Simulation summary

Crystal & Functional & Remark & Result \\
\hline
P-31c Ti6O(0001) on P63/mmc Ru(0001), fit 2 & r²SCAN+rVV10 & - & ideal work of separation (W$_{sep}$) 5.84 J/m²; d$_{min}$ (film–substrate) 2.36 Å; work function of Ti$_{6}$O minus that of Ru -0.499 eV \\
tetragonal MgF$_{2}$(100)/cubic AlP(110) interface & r²SCAN+rVV10 & - & ideal work of separation (W$_{sep}$) 1.01 J/m²; d$_{min}$ (film–substrate) 1.78 Å; interface dipole Δ -0.907 eV \\
Fm-3m Al(110) on I41/amd NbBO4(100) & r²SCAN+rVV10 & this method failed a lab check: work of separation & ideal work of separation (W$_{sep}$) 1.57 J/m² \\
cubic SnTe(110)/cubic GaN(110) interface & r²SCAN+rVV10 & - & ideal work of separation (W$_{sep}$) 1.31 J/m²; d$_{min}$ (film–substrate) 2.21 Å; interface dipole Δ -0.208 eV \\